Calculated properties

| Compound | Symmetry | System | Method | Result |
|---|---|---|---|---|
| cubic diamond (C) | - | H interstitial adjacent to a substitutional Mg impurity, Q = 0, S = 1/2, point group ~Cs | PBEsol on HSE06 geometries | integrated spin density summed over all C sites 0.93 electrons; integrated spin density summed over all H sites 0.01 electrons; integrated spin density summed over all Mg sites 0.05 electrons |
| 4H-SiC | P63mc | Cl on C's site next to Sc on Si's site, 4H polytype, charge -1, spin 1/2, on the hexagonal site of C and the quasi-cubic site of Si, about C1 symmetry | HSE06 | integrated spin density summed over all C sites 0.27 electrons; integrated spin density summed over all Cl sites 0.03 electrons; integrated spin density summed over all Sc sites 0.01 electrons; integrated spin density summed over all Si sites 0.70 electrons |